Simulation summary

WSn3S4Te4 (P-6m2) (on the lattice of WMo3S4Te4) was studied in r2SCAN+D3(BJ), where its DOS within ~0.4 eV of EF equals 0.408 states/eV per atom.
InGaAl4N2As4 (C2/m, No. 12) was studied in r2SCAN, where its ρ equals 5.568 g/cm³, its mean nearest-neighbour (NN) spacing equals 2.329 Å, its unit-cell parameter a equals 5.932 Å, its unit cell dimension b equals 11.96 Å, its c equals 5.942 Å and its ∠(a, c) of the conventional cell equals 118.6 deg.
Within PBEsol, CsCdInP2 (C2/m, No. 12) is found to have a volume of 30 Å3/atom.
Within BEEF-vdW, TaW2Co (Fm-3m) (remark: not the ground state) is found to have a wavenumber of the lowest-lying optical phonon at the Brillouin zone centre (negative if imaginary) of 124.9 cm-1.
NaPbRhH6 (F-43m, No. 216) was studied in WC, where its elastic stiffness constant C44 equals 15.73 GPa, its isotropic Poisson ratio (VRH) equals 0.317, its polycrystalline longitudinal elastic wave velocity vl equals 3.408 km s⁻¹, its transverse elastic wave velocity in the polycrystal equals 1.764 km s⁻¹ and its Debye temperature from elastic constants equals 263.9 K.
Within r2SCAN, ReHfSe4 (Cmmm, No. 65) is found to have an enthalpy of formation of -0.6 eV atom⁻¹.
Within rev-vdW-DF2, Li2TiBr6 (P-31m) (on the lattice of Li2HfBr6) is found to have a calculated direct gap Eg,dir of 1.437 eV.
Fe (Fm-3m, No. 225) (+2.4% shear, axes [001] and [110]) was studied in MACE-MPA-0 (machine-learned potential), where its elastic strain energy equals 2.220 meV/atom and its shear stress component equals 2.868 GPa.